Computed values

Q: What does r2SCAN meta-GGA give for HfTa2C3 [Immm]?
A: The energy below which phonons contribute half of the electrical resistivity at 77 K is 14 meV.

Task: estimate the r2SCAN meta-GGA result for Pr3Zn11 [Immm].
Answer: energy below which phonons contribute half of the electrical resistivity at 77 K 9.2 meV

Q: What does r2SCAN meta-GGA give for Hf2Si [I4/mcm]?
A: The energy below which phonons contribute half of the electrical resistivity at 77 K is 15 meV.

Q: What does r2SCAN meta-GGA give for NbGa2Al [I-4m2]?
A: The energy below which phonons contribute half of the electrical resistivity at 77 K is 17 meV.

Q: What does r2SCAN meta-GGA give for CaAu [Cmcm]?
A: The energy below which phonons contribute half of the electrical resistivity at 77 K is 7.2 meV.

Q: What does r2SCAN meta-GGA give for omega-phase Zr?
A: The energy below which phonons contribute half of the electrical resistivity at 77 K is 14 meV.

Q: What does r2SCAN meta-GGA give for LiTbCu2P2 [P-3m1]?
A: The energy below which phonons contribute half of the electrical resistivity at 77 K is 12 meV.

Q: What does PBEsol+SOC give for Pt5AlP [P4/mmm]?
A: The energy below which phonons contribute half of the electrical resistivity at 77 K is 6.9 meV.